r2SCAN+rVV10 predicts that Ba4SnS5 in I4, tetragonal (remark: has imaginary modes) has a largest imaginary phonon frequency of -23 cm⁻¹, a maximum phonon frequency of 285 cm⁻¹ and an ωLO,max at Γ of 285 cm⁻¹.
r2SCAN+rVV10 gives Ca2AgScTe4 in P2/m, monoclinic (remark: has imaginary modes) a largest imaginary phonon frequency of -9 cm⁻¹, a maximum phonon frequency of 244 cm⁻¹ and an ωLO,max at Γ of 244 cm⁻¹.